stannite Cu2FeSnS4 by r²SCAN => mean Fe spin moment together with the spin it induces in its surroundings 4 Bohr magnetons
C12H10Hg [P2_1/c] by r2SCAN+rVV10 => Hg 5d electron count per atom (filled states) 9.8, barycentre of the filled part of the Hg 5d band referenced to the valence band edge Ev -5.27 eV, C 2p electron count per atom (filled states) 3.2, barycentre of the filled part of the C 2p band referenced to the valence band edge Ev -4.38 eV, H 1s electron count per atom (filled states) 0.7, barycentre of the filled part of the H 1s band referenced to the valence band edge Ev -5.36 eV
HfZr2TiCu2 [P4mm] by r²SCAN => zz component of the Hf electric-field-gradient tensor in its principal axis system 1.81 ×10²¹ V/m², EFG asymmetry (Hf) 0.00, magnitude of the Hf quadrupole coupling constant 147 MHz, highest-frequency Hf NQR line 31.5 MHz, zz component of the Ti electric-field-gradient tensor in its principal axis system 1.26 ×10²¹ V/m², EFG asymmetry (Ti) 0.00
Li3Sr2NbN4 [Pnnm] by r2SCAN shifted to the HSE06 gap => n (E ∥ a, λ = 589 nm) 2.43, index of refraction along b at a wavelength of 589 nm 2.36, index of refraction for c-polarized light (589 nm) 2.46
LaZn2P2 [P-3m1] by r²SCAN => worst-axis resistivity scaling figure of merit ρ0 × λ 101 ×10⁻¹⁶ Ω m²
HfTa4Nb2 [Ama2] by r²SCAN => width of the hyperbolic frequency range 0.00 eV, average interband ε₂ between 800 and 2500 nm 74
Sr2Cu2AsP [P-6m2] by r²SCAN => interband contribution to ε2 at 3 eV 12, interband contribution to ε2 at 5 eV 5.9
Y4BSe2S [I-4m2] by r²SCAN => worst-axis resistivity scaling figure of merit ρ0 × λ 34.9 ×10⁻¹⁶ Ω m²
Y6BiP3Se2 [C2/m] by r²SCAN => average interband ε₂ between 800 and 2500 nm 3.0
FeC2O4·2H2O [C2/c] by r2SCAN+U+rVV10 => enthalpy of formation -1.24 eV atom⁻¹
ZrRu5Al4 [P4/mmm] by r²SCAN => reflectivity at 450 nm 45 %, reflectivity at 550 nm 40 %, reflectivity at 633 nm 37 %, reflectivity at 650 nm 37 %
ScSbTe [I4/mmm] by r2SCAN+rVV10 => mean Bader charge on scandium atoms 1.62 e, mean Bader charge on antimony atoms -0.50 e, mean Bader charge on tellurium atoms -1.12 e